DFT results

Crystal & Space group & System & Method & Result \\
\hline
Lu₂Se & P6₃/mmc, No. 194 & - & r²SCAN & maximum local magnetic moment 0.20 μ_B; magnetization 0.19 T; abs(P(E_F)) 53 %; FM stabilisation energy against the most favourable competing order 6 meV per magnetic atom \\
Cu₂ZnSiTeSe₃ & P1, No. 1 & temperature: 300, grain: 20 & r²SCAN & largest principal value of the r2SCAN BTE lattice thermal conductivity tensor at 300 K 4.69 W/(m·K); average lattice thermal conductivity κ_L at 300 K without isotope scattering (Boltzmann transport equation, r2SCAN) 4.63 W/(m·K); 4ph scattering rate Γ_4ph normalised by the total rate for heat-carrying modes at 300 K (BTE with r2SCAN force constants) 11.2 %; Λ at κ_cum/κ_L = 0.5 (r2SCAN phonon BTE, 300 K) 113.7 nm; lattice thermal conductivity κ_a at 300 K from r2SCAN BTE calculations 4.52 W/(m·K); lattice thermal conductivity along the b axis at 300 K (BTE, r2SCAN) 4.54 W/(m·K) \\